zinc-blende InSb (F-43m), (110) surface, 9.4 Å film; revPBE; conduction band minimum below the vacuum level: 3.70 eV; vs measured: electron affinity 4.59 eV (single crystal, (110) face, photoelectric threshold minus gap)